Calculated properties

pristine W(110), surface W atom (bonded to 10 W, and to Mo of the adsorbate; level with the adsorbate-free surface's top heavy atom) beside reacted Mo(NtBu)2(NMe2)2 (split into C10H24MoN3 (on W) and C2H6N (on W)), adsorbate coverage of 0.67 per nm² / PBEsol ΔSCF on r2SCAN+rVV10 geometries (remark: its lab check passed, but had no case like this; other products may be lower) / W 4f7/2 binding energy (referenced to the Fermi level, calibrated to one measured line) 31.09 eV / W 4f7/2 core-level shift with respect to the substrate line -0.31 eV